First-principles data

Compound  Symmetry  Case  Theory  Remark  Result  measured
Mg2PN3  Cmc21  +2% biaxial strain in the (100) plane  DD-RSH-CAM  -  calculated minimum direct band gap 6.735 eV  -
Y2CuIn  Fm-3m  -  r2SCAN  -  ρ_calc 6.130 g/cm^3; ⟨dNN⟩ 3.153 Å; length of lattice vector a 7.281 Å; average nearest-neighbor distance at the 8-coordinate In site 3.153 Å  -
SnTeHBr  R3m  -  rVV10  -  mean atomic volume 24.4 A^3/atom  -
SrZnO2  Pnma  at 8 gigapascals  rigid-ion Morse (force field)  -  lowest optical phonon frequency at Γ (imaginary shown as negative) 35.21 cm-1  -
W4Ti2C3Si3  P3m1  -  r2SCAN  -  mean atomic volume 12.6 A^3/atom  -
WNi2  Immm  biaxial ε∥ = -2%, (001) plane  r2SCAN  -  mean atomic volume 11.8 A^3/atom  -
Zr2Sn3S4Se6  P3m1  -  rVV10  without LO-TO splitting  maximum zone-center phonon frequency (no LO-TO splitting) 303 cm-1  -
KNaZn2P2  P4mm  -  PBEsol  without LO-TO splitting  maximum zone-center phonon frequency (no LO-TO splitting) 290 cm-1  -
ScHf3O2S2  P3m1  -  optB86b-vdW  -  mean atomic volume 14.0 A^3/atom  -
In3SbS2  Fmmm  -  HISS+SOC  -  N(E) within ~0.4 eV of EF 0.254 states/eV per atom  -
Y2Mn2FeCoGe4  C222  -  r2SCAN  -  magnetic moment 1.10 μB per atom  -
AlB4As5  R3m  -  PBEsol+D4  -  N(E) within ~0.2 eV of EF 0.114 states/eV per atom  -
ordered GaP0.5Sb0.5  R3m  biaxial ε∥ = -1.2%, (0001) plane  PBEsol  -  mean atomic volume 23.7 A^3/atom  -
AgAu5In  Cm  -  r2SCAN  -  mean atomic volume 18.0 A^3/atom  -
RhPt5  C2/m  -  r2SCAN  -  formation energy 0.00 eV atom⁻¹  -
LuTaSe4  P2/c  -  PBEsol  without LO-TO splitting  maximum zone-center phonon frequency (no LO-TO splitting) 265 cm-1  -
Ba3OTe2  P-3m1  -  HSE06  -  calculated bandgap 2.02 eV  -
Fr2CsRbPt2H4  Amm2  -  HISS  -  calculated bandgap 2.14 eV  -
TaRh2Al  P4/mmm  -  LDA  -  θD^el 430.7 K  -
LuScGe2O7  C2  -  r²SCAN0  -  calculated bandgap 7.06 eV  -
CdAuSn  F-43m  on the lattice of AgAuSn  HSE06  -  lowest optical phonon frequency at Γ (imaginary shown as negative) 120.6 cm-1  -
InAu2Sb  R-3m  +2.4% uniaxial strain along [1-100]  HSE06  -  lowest optical phonon frequency at Γ (imaginary shown as negative) 73.68 cm-1  -
CoNi5  P-62m  -  HSE06  doubtful: the run may have ended in a false, metastable or unconverged electronic or spin state  magnetic moment 1.04 μB per atom  -
BaSrAl2Ga2O8  P-3  biaxial ε∥ = +1%, (0001) plane  DD-RSH-CAM  -  calculated bandgap 7.40 eV  -
Sr2Fe3O5  Cmmm  lattice parameters set to Sr2Cu3O5 values  r²SCAN+rVV10  -  N(E) within ~0.2 eV of EF 0.268 states/eV per atom; spin polarization near EF -38.37 %; maximum local spin moment 3.321 Bohr magnetons  -
V3Al  Pm-3n  uniaxial strain ε = -0.75% along [110]  MACE-MPA-0 (machine-learned potential)  -  mean atomic volume 13.9 A^3/atom  -
L12-ordered Au3Cu  -  uniaxial strain ε = -1.5% along [111]  r2SCAN  -  calculated bandgap 0.00 eV  unstrained Au3Cu (ordered L1_2, Pm-3m): band gap = 0 eV (metallic, no gap)
In2Ga3AlN6  P3m1  -  MS1  -  formation energy -0.37 eV atom⁻¹  -
Sr4Ti3O10  I4/mmm  biaxial ε∥ = -1%, (001) plane  r2SCAN  -  mean atomic volume 12.5 A^3/atom  -
Li2ReBr4Cl2  P-1  -  optB86b-vdW  not the ground state  maximum local spin moment 2.330 Bohr magnetons  -
ZrTiCl5F  I4mm  -  r2SCAN  not the ground state  ρ_calc 2.513 g/cm^3; ⟨dNN⟩ 2.310 Å; length of lattice vector a 7.028 Å; length of lattice vector c 8.974 Å; average bond length from F to its 2 closest atoms 2.059 Å; average bond length from Cl to its 2 closest atoms 2.479 Å  -
Zr4Sc2C3  C2/m  -  WC  -  N(E) within ~0.2 eV of EF 0.696 states/eV per atom  -